Computed values

* Ir4SiGe3 (R3, #146): SevenNet-l3i5 (machine-learned potential) (remark: without LO-TO splitting) highest zone-center phonon 463 cm⁻¹
* Sr4GeSeTe4 (R3m, #160): PW91 volume 34 Å³ per atom
* Al3PAs2 (Imm2, #44): PET-OMAD-S (machine-learned potential) shear modulus (Hill average) 37.41 GPa, Young's modulus (Hill average) 95.68 GPa, Poisson's ratio (Hill average) 0.279, Vickers hardness (empirical estimate) 5.649 GPa, longitudinal speed of sound in a polycrystal 6.090 km/s, transverse speed of sound in a polycrystal 3.373 km/s
* In3Cd5 (P3m1, #156): PET-OMat-S (machine-learned potential) (remark: doubtful: it relaxed to a cell whose proportions differ from the given one's by over 8%) volume 25 Å³ per atom